First-principles data

Crystal, Symmetry, Case, Functional, Remark, Result
HfZrO4, Pc, "Mg on Hf's site next to W on Hf's site, polar orthorhombic phase, Hf and Zr in alternate (001) planes, charge -2, spin 1, about C1 symmetry, nucleus: Hf with 7 O at 2.05 to 2.25 Å, 3.53 Å from the atom with the most spin", HSE, -, Voronoi spin population of the atom 0.003 electrons; d-orbital spin population in the atom's PAW sphere 0.002 electrons
rutile TiO2, -, "F–Al complex (F_O–Al_Ti), charge -1, spin 1/2, about C1 symmetry, nucleus: Ti with 6 O at 1.98 to 2.04 Å, with the most spin", PBEsol on HSE06 geometries, -, Voronoi spin population of the atom 0.378 electrons
4H-SiC, -, "Au dopant on a Si site (Au_Si), 4H polytype, charge 0, spin 3/2, on the hexagonal site of Si, about C3v symmetry, nucleus: C with 3 Si at 1.85 to 1.86 Å and 1 Au at 2.12 Å, 2.12 Å from the atom with the most spin, mean of 3 alike", r2SCAN on HSE06 geometries, -, Voronoi spin population of the atom 0.391 electrons
Si, -, "O–Se complex (O_i–Se_Si), charge +1, spin 1/2, about Cs symmetry, nucleus: Si with 4 Si at 2.35 to 2.36 Å, 3.7 Å from the atom with the most spin, mean of 2 alike", HSE, probably depends on the cell's size, Voronoi spin population of the atom 0.014 electrons; s contribution to the site's PAW-sphere spin magnetisation 0.002 electrons; local p-channel spin population (PAW-sphere projection) 0.002 electrons; d-orbital spin population in the atom's PAW sphere 0.001 electrons
alpha-Al2O3, -, "Zr–Si complex (Zr_Al–Si_Al), charge +1, spin 1/2, about C1 symmetry, nucleus: Zr with 6 O at 1.99 to 2.19 Å, part of the defect and with the most spin", HSE, this charge is never the stable one, Voronoi spin population of the atom 0.686 electrons; s contribution to the site's PAW-sphere spin magnetisation 0.056 electrons; local p-channel spin population (PAW-sphere projection) -0.002 electrons; d-orbital spin population in the atom's PAW sphere 0.545 electrons; f-projected spin magnetization within the atom's PAW sphere 0.001 electrons
monoclinic HfO2, -, "Y–In complex (Y_Hf–In_Hf), charge -1, spin 1/2, about C1 symmetry, nucleus: Hf with 7 O at 2.03 to 2.24 Å, 2.13 Å from the atom with the most spin", r2SCAN on HSE06 geometries, this charge is never the stable one, Voronoi spin population of the atom -0.011 electrons
AlN, -, "Co dopant on an Al site (Co_Al), charge -1, spin 3/2, about C3v symmetry, nucleus: Co with 4 N at 2.02 to 2.03 Å, part of the defect and with the most spin", PBEsol on HSE06 geometries, -, Voronoi spin population of the atom 2.387 electrons
GaP, -, "O–Mg complex (O_P–Mg_Ga), charge -1, spin 1/2, about Cs symmetry, nucleus: P with 4 Ga at 2.36 to 2.38 Å, 2.38 Å from the atom with the most spin", HSE, -, Voronoi spin population of the atom 0.044 electrons; s contribution to the site's PAW-sphere spin magnetisation 0.003 electrons; local p-channel spin population (PAW-sphere projection) 0.014 electrons; d-orbital spin population in the atom's PAW sphere 0.004 electrons
hexagonal La2O3, P-3m1, "Cr on La's site, charge -2, spin 5/2, about C1 symmetry, nucleus: Cr with 2 O at 2.03 Å, part of the defect and with the most spin", PBEsol on HSE06 geometries, this charge is never the stable one; the ground state is unsure, Voronoi spin population of the atom 4.286 electrons
β-Ga2O3, -, "F–Ca complex (F_O–Ca_Ga), charge +1, spin 1/2, on the O site with 3 Ga at a mean 1.91 Å and the Ga site with 6 O at a mean 2.00 Å, about C1 symmetry, nucleus: F with 2 Ga at 1.90 to 2.18 Å and 1 Ca at 2.24 Å, part of the defect, 3.58 Å from the atom with the most spin", r2SCAN on HSE06 geometries, -, Voronoi spin population of the atom 0.000 electrons
zinc-blende SiGe, -, "Au dopant on a Si site (Au_Si), an ordered alloy, charge +1, spin 1, about C1 symmetry, nucleus: Si with 4 Ge at 2.38 to 2.40 Å, 3.99 Å from the atom with the most spin", HSE, the ground state is unsure, Voronoi spin population of the atom 0.038 electrons; s contribution to the site's PAW-sphere spin magnetisation 0.001 electrons; local p-channel spin population (PAW-sphere projection) 0.012 electrons; d-orbital spin population in the atom's PAW sphere 0.003 electrons
rutile GeO2, P42/mnm, "Tc on Ge's site, charge 0, spin 3/2, about D2h symmetry, nucleus: Tc with 6 O at 1.97 to 1.98 Å, part of the defect and with the most spin", HSE, -, Voronoi spin population of the atom 2.379 electrons; s contribution to the site's PAW-sphere spin magnetisation 0.011 electrons; local p-channel spin population (PAW-sphere projection) 0.008 electrons; d-orbital spin population in the atom's PAW sphere 2.287 electrons; f-projected spin magnetization within the atom's PAW sphere 0.002 electrons
alpha-quartz SiO2, P3221, "Zr on Si's site next to interstitial Na, charge 0, spin 1/2, about C1 symmetry, nucleus: Na with 6 O at 2.14 to 2.47 Å, part of the defect, 3.16 Å from the atom with the most spin", HSE, this charge is never the stable one, Voronoi spin population of the atom 0.004 electrons; s contribution to the site's PAW-sphere spin magnetisation 0.001 electrons
sinoite (Si2N2O), -, "F–Al complex (F_O–Al_Si), charge -1, spin 1/2, about C1 symmetry, nucleus: Si with 3 N at 1.75 to 1.78 Å and 1 F at 1.93 Å, with the most spin", r2SCAN on HSE06 geometries, this charge is never the stable one, Voronoi spin population of the atom 0.437 electrons
beta-Si3N4, -, "Ge–C complex (Ge_Si–C_Si), charge -1, spin 1/2, about C1 symmetry, nucleus: Si with 4 N at 1.72 to 1.75 Å, 2.75 Å from the atom with the most spin", r2SCAN on HSE06 geometries, -, Voronoi spin population of the atom 0.012 electrons
monoclinic ZrO2, -, "La–Ge complex (La_Zr–Ge_Zr), charge 0, spin 1/2, about C1 symmetry, nucleus: La with 7 O at 2.24 to 2.52 Å, part of the defect, 4.46 Å from the atom with the most spin", DD-PBE0 on HSE06 geometries, "a lower, rearranged state exists", Voronoi spin population of the atom 0.009 electrons
GaN, -, "Os dopant on a Ga site (Os_Ga), charge 0, spin 1/2, about Cs symmetry, nucleus: Os with 4 N at 1.98 to 2.07 Å, part of the defect and with the most spin", DD-PBE0 on HSE06 geometries, -, Voronoi spin population of the atom 0.617 electrons
hafnon (HfSiO4), -, "Co dopant on a Hf site (Co_Hf), charge +1, spin 3, about C1 symmetry, nucleus: O with 1 Si at 1.63 Å, 1 Co at 1.97 Å and 1 Hf at 2.25 Å, 1.97 Å from the atom with the most spin", r2SCAN on HSE06 geometries, "a lower, rearranged state exists; the ground state is unsure", Voronoi spin population of the atom 0.151 electrons
rutile SnO2, -, "Ag dopant on a Sn site (Ag_Sn), charge 0, spin 1/2, about C2h symmetry, nucleus: Sn with 6 O at 2.05 to 2.09 Å, 3.71 Å from the atom with the most spin, mean of 2 alike", r2SCAN on HSE06 geometries, -, Voronoi spin population of the atom 0.000 electrons
bixbyite Y2O3, -, "F–Ca complex (F_O–Ca_Y), charge -1, spin 1/2, on the Y site with 6 O at a mean 2.28 Å, about C1 symmetry, nucleus: Y with 5 O at 2.23 to 2.35 Å and 1 F at 2.34 Å, with the most spin", HSE, -, Voronoi spin population of the atom 0.151 electrons; s contribution to the site's PAW-sphere spin magnetisation 0.008 electrons; local p-channel spin population (PAW-sphere projection) 0.026 electrons; d-orbital spin population in the atom's PAW sphere 0.071 electrons; f-projected spin magnetization within the atom's PAW sphere 0.004 electrons
GaAs, -, "Ti interstitial (Ti_i), charge +2, spin 1, about C3v symmetry, nucleus: Ga with 4 As at 2.36 to 2.53 Å and 1 Ti at 2.71 Å, 2.71 Å from the atom with the most spin", r2SCAN on HSE06 geometries, -, Voronoi spin population of the atom 0.022 electrons